First-principles data

| Crystal | Symmetry | Case | Theory | Atomic volume [Å^3/atom] |
|---|---|---|---|---|
| Pd4Cd3Al intermetallic | I4/mmm, no. 139 | - | GGA-PBEsol | 15.9 |
| NiPdTi2 intermetallic | Pm, no. 6 | - | GGA-PBEsol | 14.1 |
| Ge4SeTe3 | Pm, no. 6 | under an applied pressure of 4 GPa | LDA | 23.2 |
| C3I3P3 | R-3c, no. 167 | under an applied pressure of 3 GPa | LDA | 22.3 |
| Sn2GePb | I-42d | +0.75% uniaxial strain along [001] | r²SCAN | 33.4 |
| FePSe | P21/c, no. 14 | - | SevenNet-0 (machine-learned potential) | 14.5 |
| Fe2Al3Ga intermetallic | Fd-3m, no. 227 | - | GGA-PBEsol | 13.2 |
| SbAgSe2 | R-3m, no. 166 | - | r²SCAN | 23.8 |